Simulation summary

- Ge [Fd-3m], periodically ordered alloy containing 1 P_Ge per 16 Ge lattice sites, neutral Ge15P cell of symmetry F-43m, in shear on (111) along [11-2], other stresses relaxed: r²SCAN separation of the neighboring germanium atoms pulled apart most when sheared to 38.5% strain 2.564 Å, separation of the neighboring germanium atoms pulled apart most when sheared to 42% strain 2.579 Å, separation of the neighboring germanium atoms pulled apart most when sheared to 45.5% strain 2.589 Å